First-principles data

We ran r2SCAN+rVV10 on AuIn2Te4 (space group P3m1) and found that its states at the Fermi level is 0.27 per eV per atom.
When tetragonal CoPdSnTi (space group I-4m2) is calculated with r²SCAN, the states at the Fermi level is 0.39 per eV per atom.
When tetragonal La2MgPt2 (space group P4/mbm) is calculated with r²SCAN, the states at the Fermi level is 0.68 per eV per atom.
We ran r²SCAN on cubic Ag2GaMg (space group Fm-3m) and found that its states at the Fermi level is 0.20 per eV per atom.